DFT results

crystal & space group & case & theory & remark & E$_{form}$ [eV] \\
\hline
GeSi$_{13}$ & Imm2 & neutral silicon monovacancy (VSi) (site 6 of 7), 70-atom cell, Ge-rich & optB88-vdW & doubtful: it includes the strain energy of another functional's geometry & 3.0 \\
eta2-AlCu & C2/m & neutral Cu vacancy (site 1 of 3), 30-atom cell, Al-rich & rev-vdW-DF2 & doubtful: it includes the strain energy of another functional's geometry & 0.4 \\
Ta$_{5}$Cu$_{4}$Ge$_{4}$ & P-1 & neutral tantalum on the copper site (TaCu), 26-atom cell, from the pure elements & PBEsol & doubtful: it relaxed to a cell whose proportions differ from the given one's by over 8% & 1.5 \\
Ag$_{2}$SnSe$_{3}$ & Fdd2 & neutral silver monovacancy (VAg) (site 2 of 3), 24-atom cell, from the pure elements & PET-OMat-S (machine-learned potential) & - & 0.7 \\
CaMn$_{4}$Al$_{8}$ & Immm & neutral aluminum monovacancy (VAl) (14-fold site), 26-atom cell, from the pure elements & LDA & doubtful: it includes the strain energy of another functional's geometry & 2.9 \\
HfMnIr2 & Pmmm & neutral Hf vacancy, 32-atom cell, from the pure elements & MACE-MPA-0 (machine-learned potential) & - & 4.3 \\
Sr2Pd3InSn4 & P-4m2 & neutral Sn vacancy (site 1 of 3), 30-atom cell, from the pure elements & r2SCAN+D3(BJ) & - & 1.9 \\
TaSnPtS$_{6}$ & - & neutral sulfur monovacancy (VS) (next to 1 Pt and 2 Sn) in a sheet, 27-atom cell, from the pure elements & PET-MAD-S 1.6 (machine-learned potential) & - & 0.9 \\
ScGa$_{2}$Al$_{3}$N$_{6}$ & P3m1 & neutral nitrogen monovacancy (VN) (site 6 of 6), 36-atom cell, from the pure elements & AM05 & doubtful: it includes the strain energy of another functional's geometry & 4.3 \\
TaWO$_{4}$ & Cm & neutral tungsten on the tantalum site (WTa), 36-atom cell, from the pure elements & PET-MAD-S 1.6 (machine-learned potential) & doubtful: it includes the strain energy of another functional's geometry & 2.1 \\
ZrTa$_{2}$MoS$_{8}$ & Pmm2 & neutral sulfur monovacancy (VS) (next to 2 Mo and 1 Ta), 24-atom cell, from the pure elements & r2SCAN+rVV10 & - & 3.3 \\
Cs$_{2}$LiCoC$_{6}$N$_{6}$ & Fm-3m & neutral cesium monovacancy (VCs), 32-atom cell, from the pure elements & r2SCAN & - & 6.0 \\